With HSE, we obtain for a Si_P center in BaMnP₂Se₈ in No. 147 (1 in 6) a cell spin magnetic moment of 8 μB and a maximum local spin moment of 3.843 μB.